DFT results

## cubic Mg₂NiAu (space group Fm3̄m)
hybrid DFT (HSE06) results
elastic modulus C44: 62.24 GPa
ν_VRH: 0.369

## rhombohedral KRb₂Cu₃P₂ (space group R3̄m)
PET-OMAD-S (machine-learned potential) results
elastic modulus C44: 10.58 GPa
ν_VRH: 0.366
longitudinal sound velocity vl (polycrystalline): 2.972 km/s
transverse wave speed cT in a polycrystalline solid: 1.367 km/s
Debye temperature from elastic constants: 158.1 K

## trigonal HfTa₃Ga₂N₂ (space group P3m1)
SevenNet-0 (machine-learned potential) results
remark: doubtful: it relaxed to a cell whose proportions differ from the given one's by over 8%
elastic modulus C44: 60.94 GPa
ν_VRH: 0.370
longitudinal sound velocity vl (polycrystalline): 4.528 km/s
transverse wave speed cT in a polycrystalline solid: 2.054 km/s
Debye temperature from elastic constants: 283.1 K

## tetragonal LuScV₂O₈ (space group I4̄)
PET-OMat-S (machine-learned potential) results
elastic modulus C44: 43.10 GPa
ν_VRH: 0.355
longitudinal sound velocity vl (polycrystalline): 6.239 km/s
transverse wave speed cT in a polycrystalline solid: 2.957 km/s
Debye temperature from elastic constants: 442.7 K

## tetragonal Co₂ZrGe₂ (space group I4/mmm)
PET-OMat-S (machine-learned potential) results
elastic modulus C44: 71.69 GPa
ν_VRH: 0.310
longitudinal sound velocity vl (polycrystalline): 5.570 km/s
transverse wave speed cT in a polycrystalline solid: 2.925 km/s
Debye temperature from elastic constants: 397.2 K

## CsLiMnTe2 (space group I-4m2)
SevenNet-0 (machine-learned potential) results
remark: not the ground state
elastic modulus C44: 6.05 GPa
ν_VRH: 0.333
longitudinal sound velocity vl (polycrystalline): 2.516 km/s
transverse wave speed cT in a polycrystalline solid: 1.259 km/s
Debye temperature from elastic constants: 129.6 K

## HfTa3C2N2 (space group P3m1)
MACE-MPA-0 (machine-learned potential) results
elastic modulus C44: 107.3 GPa
ν_VRH: 0.298
longitudinal sound velocity vl (polycrystalline): 5.744 km/s
transverse wave speed cT in a polycrystalline solid: 3.079 km/s
Debye temperature from elastic constants: 455.0 K

## NbRuZn2 (space group P4/mmm)
PET-MAD-S 1.6 (machine-learned potential) results
elastic modulus C44: 77.16 GPa
ν_VRH: 0.371

## MoMn2Si (space group Fm-3m)
DFT-LDA results
elastic modulus C44: 128.2 GPa
ν_VRH: 0.311
longitudinal sound velocity vl (polycrystalline): 7.502 km/s
transverse wave speed cT in a polycrystalline solid: 3.927 km/s
Debye temperature from elastic constants: 579.4 K

## trigonal Mg₂SnTe₃ (space group P3̄m1)
PET-OMat-S (machine-learned potential) results
elastic modulus C44: 28.81 GPa
ν_VRH: 0.259
longitudinal sound velocity vl (polycrystalline): 3.788 km/s
transverse wave speed cT in a polycrystalline solid: 2.159 km/s
Debye temperature from elastic constants: 233.0 K

## tetragonal La₂Ir₂GeSi (space group P4mm)
PET-MAD-S 1.6 (machine-learned potential) results
elastic modulus C44: 36.26 GPa
ν_VRH: 0.187
longitudinal sound velocity vl (polycrystalline): 3.431 km/s
transverse wave speed cT in a polycrystalline solid: 2.129 km/s
Debye temperature from elastic constants: 249.0 K

## cubic NbPt₃ (space group Pm3̄m)
optPBE-vdW results
elastic modulus C44: 77.17 GPa
ν_VRH: 0.365
longitudinal sound velocity vl (polycrystalline): 4.387 km/s
transverse wave speed cT in a polycrystalline solid: 2.020 km/s
Debye temperature from elastic constants: 268.0 K